Crystal & Space group & Case & Method & Remark & Substitutional energy [eV] \\
\hline
Zr$_4$GaSb & No. 124 & Al$_\text{Ga}$, 1 in every 4 substituted & DFT (PBEsol) & - & 0.54 \\
Sr$_2$Pt$_5$Ag$_5$ & No. 47 & Li$_\text{Ag}$ (12-fold site), 1 in every 10 substituted & DFT (PBEsol) & - & -0.61 \\
MoVSe$_2$Te$_2$ & No. 156 & Ga$_\text{Mo}$, 1 in every 4 substituted & MACE-MPA-0 (machine-learned potential) & doubtful: it includes the strain energy of another functional's geometry & 2.06 \\
Nb$_3$Ru & No. 225 & Hf$_\text{Nb}$ (next to 8 Nb), 1 in every 24 substituted & rev-vdW-DF2 & doubtful: it includes the strain energy of another functional's geometry & 0.46 \\
Cd4SSe3 & Pmm2 & P substituting for S, 1 in 4 & r2SCAN+D3(BJ) & - & 2.57 \\
cobalt distannide (CoSn$_2$) & No. 140 & Nb$_\text{Sn}$, 1 in every 16 substituted & DFT (r2SCAN) & - & -0.03 \\
Ta5VPt2 & P-4m2 & Pd substituting for Pt, 1 in 8 & PET-OMat-S (machine-learned potential) & - & 1.21 \\
Sb$_2$AsS$_2$ & No. 12 & Nb$_\text{Sb}$ (3-fold site), 1 in every 12 substituted & vdW-DF3-opt1 & - & 0.40 \\